Calculations on interstitial H next to interstitial H in MgO [Fm-3m] (charge -1, spin 1/2, about D2h symmetry, nucleus: Mg with 1 H at 2.04 Å and 6 O at 2.04 to 2.19 Å, 2.04 Å from the atom with the most spin, mean of 4 alike) with hybrid DFT (HSE06) (remark: this charge is never the stable one; the isotropic part lacks core polarization) yield a ²⁵Mg isotropic hyperfine coupling constant of -1.94 MHz and an anisotropic ²⁵Mg hyperfine coupling constant b (A∥ = a + 2b) of -0.84 MHz.